Computed values

one-shot HSE06 on r²SCAN+rVV10 orbitals and geometries gives an unsupported 6-cation-layer slab model of the rutile (P42/mnm) SnO₂ (110) surface (2×1 cell, bare, 2 In_Sn + 1 V_O per 43 Å² cell, dopants in the second cation layer) (remark: the same calculation in r2SCAN+rVV10 missed its lab check) an In segregation energy relative to the film centre, negative when favourable of -0.090 eV per In.

RPBE on rescaled PBEsol geometries predicts that the solute Ru on the (111) surface of cubic Rh in Fm-3m (Ru substituting for an edge Rh atom of the close-packed B-type step (triangular microfacet) on unreconstructed vicinal (332), terrace width 12.3 Å, one Ru per 8.0 Å of step) (remark: relaxed with another moment than this method's) has a Ru magnetic moment of 0.0 Bohr magnetons.

r²SCAN on HSE06 geometries gives Ti on Hf's site next to Zr on Hf's site in monoclinic HfO2 in P21/c (charge -1, spin 1/2, about C1 symmetry, nucleus: Zr with 7 O at 2.03 to 2.29 Å, part of the defect, 3.85 Å from the atom with the most spin) (remark: hardly checked against measurements for such a metal; the isotropic part lacks core polarization; in a test radical the isotropic part was over 25% off the all-electron value) an axial hyperfine parameter b of ⁹¹Zr (defined by A∥ = a + 2b) of -0.29 MHz.

r²SCAN+rVV10 gives Pca2₁ ZrO₂ with Zn on 6.25% and W on 6.25% of the cation sites (fully relaxed, single Zr₂₈Zn₂W₂O₆₄ SQS) a mass density ρ of 6.297 g/cc and an effective infrared-active mode frequency of 295 cm^-1.

r2SCAN meta-GGA gives a cubic BAs(110) slab in F-43m (bulk cleaved between layers separated by 1.69 Å, 18.6 Å slab with B and As in each terminating layer, 1×1 in-plane cell, outermost As after relaxation) a z − z_bulk (z along the outward surface normal) of 0.17 angstrom, an in-plane displacement from the bulk position of 0.09 angstrom, a net Bader charge of -0.14 e and a d_min(As-B) of 2.037 angstrom.

B3LYP-D4/C-PCM predicts that the intermediate in the aqueous oxidation of the Si-H bond of SiH2(OH)-H by HO2⁻ (3 further explicit waters, etchant at 1 mol/L, multistep oxidation; at this point: adduct) has a Si(central)–H(leaving) bond length of 1.493 angstrom.

r²SCAN+rVV10 predicts that the band of the antisymmetric C-H stretch of CH3 bonded to N (the higher in wavenumber of 2 such; 3 modes per cell) at the reacting site after the step S-H* + Hf(NMe2)4 → S-Hf(NMe2)3* + HNMe2 on Ge(100)-(2×1) surface made up of H–Ge–Ge–SH dimers with all SH groups on one side of the row (A_cell = 1.3 nm²) (remark: the product may have lower forms) has a bond length averaged over the stretching bonds of 1.093 angstrom and a Cartesian spring constant between the bonded atoms along the internuclear axis of 29.7 eV/Å².

LAK on r²SCAN geometries predicts that an O atom (bonded to 2 In and 1 Ga; 2.35 Å from the defect) at interstitial H (charge +1; as a hydroxyl; nearest metals Ga at 2.4 Å, Zn at 2.5 Å, Ga at 3.2 Å, Ga at 3.3 Å and In at 3.4 Å) in amorphous InGaZnO4 (cooled at 270 K/ps) (remark: such values missed their lab check; a learned potential made the glass) has an oxygen-17 quadrupolar coupling C_Q of 4.30 MHz.

r2SCAN meta-GGA gives a Ca substitutional (Ca_Au) in cubic Au in Fm-3m a partial charge on calcium from Bader analysis of 1.39 e, a Ca magnetic moment of 0 Bohr magnetons, an Ω_rel of 7.1 Å3 and a d_min(Ca-Au) of 2.96 angstrom.

HSE06 on r²SCAN+rVV10 geometries gives Pca2₁ Hf₀.₅Zr₀.₅O₂ with Sc on 6.25% and P on 6.25% of the cation sites (fully relaxed, single Hf₁₄Zr₁₄Sc₂P₂O₆₄ SQS) (remark: not checked against measurements) a calculated band gap (counting any defect levels) of 5.40 eV.

HSE06 (partly with r²SCAN force constants) + T-matrix gives Bi incorporated on the Mg sublattice (Bi_Mg) in MgO (q = +1) (remark: not checked against measurements; the defect's scattering is probably a little low; a charged defect's resonance can depend on the cell's size) a frequency of the lowest phonon-scattering resonance, sharp or broad, determined from scattering phase shifts of 3.4 THz.

LC-ωPBE-D3(BJ)/SMD//B3LYP-D4 gives HOCl + SiH(SiH₃)₂(OSiH₃) → HCl + SiH(SiH₃)(OSiH₃)₂ (in water) (1 molar in pure water, molecules treated as undissociated, explicit solvent omitted) (remark: checked against only a few measurements) a ΔG_rxn at 25 °C of -436.1 kJ mol⁻¹.